DFT results

| Formula | Space group | Theory | Remark | top zone-centre optical mode [cm-1] |
|---|---|---|---|---|
| Ba6NiCu | No. 163 | PBEsol | without LO-TO splitting | 111 |